Relaxed structures from a DFT study of Na at the Σ5 (310)[001] symmetric tilt grain boundary in fcc Cu

They can include metastable forms and reference structures, such as a clean host or a free molecule. Learned potentials proposed many of the starting structures, and made any amorphous part.

A slab (Cu159Na), relaxed in r2SCAN with the first 24 atoms held:
160
Lattice="7.1513 5.6536 0 -7.1513 5.6536 0 0 0 35.08" pbc="T T F"
Cu -0.896 1.426 16.55
Cu -4.472 7.081 16.55
Cu -0.896 7.08 16.55
Cu 2.679 7.08 16.55
Cu -2.684 3.153 16.962
Cu 0.891 3.153 16.962
Cu -2.684 8.807 16.962
Cu 0.891 8.807 16.962
Cu 0.891 0.918 18.105
Cu -4.472 4.739 18.09
Cu -0.896 4.739 18.09
Cu 2.679 4.74 18.09
Cu -2.684 6.572 18.105
Cu 0.891 6.572 18.105
Cu 4.467 6.572 18.105
Cu -0.896 10.393 18.09
Cu -2.684 3.146 19.253
Cu 0.891 3.147 19.253
Cu -2.684 8.8 19.253
Cu 0.891 8.8 19.253
Cu -0.896 1.416 19.671
Cu -4.472 7.071 19.671
Cu -0.896 7.07 19.671
Cu 2.679 7.07 19.671
Na -2.677 7.013 5.846
Cu -4.549 4.763 6.501
Cu -0.807 4.762 6.502
Cu 2.657 4.859 6.511
Cu -0.86 10.514 6.511
Cu 0.924 0.863 7.002
Cu 0.873 6.516 7.003
Cu 4.474 6.503 6.998
Cu -0.885 2.525 7.489
Cu 2.681 8.179 7.489
Cu 2.605 2.607 7.56
Cu -0.809 8.261 7.559
Cu -2.678 4.236 7.959
Cu 4.475 4.208 7.993
Cu 0.884 4.249 8.079
Cu 0.912 9.903 8.079
Cu -4.41 5.99 8.578
Cu -0.946 5.991 8.578
Cu 2.689 5.972 8.648
Cu 6.258 5.972 8.649
Cu -2.678 7.671 9.144
Cu 0.885 2.009 9.216
Cu 0.909 7.663 9.216
Cu 4.473 7.677 9.189
Cu -4.449 3.714 9.747
Cu -0.91 3.715 9.746
Cu 2.691 3.715 9.779
Cu -0.898 9.368 9.779
Cu -6.242 5.394 10.321
Cu -2.68 5.395 10.287
Cu 0.883 5.396 10.32
Cu 4.472 5.393 10.318
Cu -0.897 1.438 10.892
Cu -4.455 7.084 10.866
Cu -0.903 7.085 10.866
Cu 2.69 7.091 10.892
Cu -2.68 3.134 11.456
Cu 0.892 3.134 11.456
Cu -2.68 8.783 11.453
Cu 0.9 8.787 11.456
Cu -4.461 4.827 12.018
Cu -0.899 4.827 12.018
Cu 2.682 4.83 12.026
Cu -0.89 10.484 12.027
Cu 0.9 0.864 12.575
Cu -2.68 6.512 12.573
Cu 0.89 6.517 12.575
Cu 4.471 6.516 12.584
Cu -0.893 2.563 13.149
Cu 2.684 2.56 13.138
Cu -0.894 8.214 13.138
Cu 2.683 8.216 13.149
Cu -2.682 4.26 13.723
Cu 0.891 4.261 13.719
Cu 4.469 4.261 13.719
Cu 0.896 9.915 13.719
Cu -4.47 5.954 14.285
Cu -0.896 5.955 14.285
Cu 2.678 5.955 14.288
Cu 6.258 5.955 14.287
Cu 0.894 1.977 14.823
Cu -2.684 7.63 14.823
Cu 0.89 7.631 14.823
Cu 4.468 7.63 14.827
Cu -4.472 3.718 15.406
Cu -0.896 3.719 15.406
Cu 2.679 3.716 15.402
Cu -0.896 9.37 15.401
Cu -6.259 5.379 16.006
Cu -2.684 5.38 16.006
Cu 0.892 5.379 16.006
Cu 4.468 5.378 16.006
Cu -6.26 5.373 20.2
Cu -2.685 5.373 20.2
Cu 0.891 5.373 20.199
Cu 4.466 5.373 20.199
Cu -4.472 3.713 20.801
Cu -0.897 3.713 20.802
Cu 2.679 3.713 20.801
Cu -0.896 9.367 20.802
Cu 0.892 1.97 21.393
Cu -2.683 7.624 21.393
Cu 0.893 7.623 21.393
Cu 4.468 7.624 21.393
Cu -4.47 5.945 21.931
Cu -0.894 5.945 21.932
Cu 2.681 5.945 21.932
Cu 6.257 5.945 21.932
Cu -2.682 4.256 22.488
Cu 0.894 4.256 22.488
Cu 4.469 4.256 22.488
Cu 0.894 9.909 22.488
Cu -0.894 2.56 23.066
Cu 2.682 2.56 23.066
Cu -0.894 8.214 23.066
Cu 2.682 8.214 23.067
Cu 0.893 0.86 23.636
Cu -2.682 6.513 23.636
Cu 0.894 6.513 23.637
Cu 4.469 6.513 23.637
Cu -4.47 4.822 24.195
Cu -0.894 4.822 24.195
Cu 2.681 4.822 24.195
Cu -0.895 10.476 24.195
Cu -2.682 3.127 24.762
Cu 0.894 3.127 24.762
Cu -2.682 8.781 24.762
Cu 0.893 8.781 24.762
Cu -0.893 1.441 25.332
Cu -4.469 7.095 25.332
Cu -0.893 7.095 25.332
Cu 2.682 7.095 25.332
Cu -6.257 5.412 25.892
Cu -2.682 5.412 25.892
Cu 0.894 5.412 25.892
Cu 4.47 5.412 25.892
Cu -4.468 3.712 26.442
Cu -0.892 3.713 26.442
Cu 2.683 3.712 26.442
Cu -0.892 9.366 26.442
Cu 0.897 1.958 27.066
Cu -2.679 7.611 27.066
Cu 0.897 7.611 27.066
Cu 4.472 7.611 27.066
Cu -4.468 5.944 27.606
Cu -0.892 5.944 27.606
Cu 2.683 5.944 27.606
Cu 6.259 5.944 27.606
Cu -2.679 4.256 28.078
Cu 0.897 4.256 28.079
Cu 4.472 4.256 28.079
Cu 0.897 9.91 28.079
Cu -0.892 2.604 28.58
Cu 2.684 2.603 28.58
Cu -0.891 8.257 28.58
Cu 2.684 8.257 28.58
